gas-phase reaction TiI → Ti + I by a collision-limit estimate on PBE0-D3(BJ) (remark: not checked against measurements; a ground state's spin is unsure) => log10(k∞,max/s⁻¹) at 200 °C -21.0, log10(k∞,max/s⁻¹) at 300 °C -14.8, log10(k∞,max/s⁻¹) at 400 °C -10.5
the gas-phase reaction SeBr2 → SeBr + Br by a collision-limit estimate on ωB97M(2)//PBE0-D3(BJ) (remark: not checked against measurements) => log10(k∞,max/s⁻¹) at 200 °C -5.8, log10(k∞,max/s⁻¹) at 300 °C -2.0, log10(k∞,max/s⁻¹) at 400 °C 0.6
gas-phase reaction SnH3I → SnH2I + H by a collision-limit estimate on CCSD(T)//PBE0-D3(BJ) (remark: not checked against measurements) => log10(k∞,max/s⁻¹) at 200 °C -16.8, log10(k∞,max/s⁻¹) at 300 °C -10.9, log10(k∞,max/s⁻¹) at 400 °C -6.7
gas-phase reaction BMe2(OCH2CF3) → BMe2 + OCH2CF3 by a collision-limit estimate on CCSD(T)//PBE0-D3(BJ) (remark: not checked against measurements) => log10(k∞,max/s⁻¹) at 200 °C -44.0, log10(k∞,max/s⁻¹) at 300 °C -32.7, log10(k∞,max/s⁻¹) at 400 °C -24.8